First-principles data

| Crystal | Functional | Interface energy [J/m²] |
|---|---|---|
| Au2Ga on ZnO(10-10) | DFT (r2SCAN) | 0.49 |
| 3C-SiC (001)/CrB interface | DFT (r2SCAN) | 2.96 |
| CdS (0001)/V2AlC interface | DFT (r2SCAN) | 0.10 |
| InGaAs2 (001)/Zr3In interface | DFT (r2SCAN) | -0.45 |
| GaSb (001)/K interface | DFT (r2SCAN) | -0.65 |
| InGaP2 (001)/Au interface | DFT (r2SCAN) | 0.38 |
| Ge (111)/NbZn3 interface | DFT (r2SCAN) | 0.86 |
| CaSi on Si(001), with segregated O | DFT (r2SCAN) | -0.30 |
| AlAs (110)/V2C interface | DFT (r2SCAN) | 1.78 |
| Al on BeTe(001) | DFT (r2SCAN) | 0.70 |
| AlP (001)/LaSi2 interface | DFT (r2SCAN) | 0.38 |
| VP on AlGaN2(0001) | DFT (r2SCAN) | 1.59 |
| V2B3 on Ga2AsSb(001) | DFT (r2SCAN) | 1.87 |
| TiSi2 on InAs(001) | DFT (r2SCAN) | 1.09 |
| 6H-SiC (0001)/ErGa3 interface | DFT (r2SCAN) | 1.42 |
| Hf3Rh5 on GaSb(110) | DFT (r2SCAN) | 0.68 |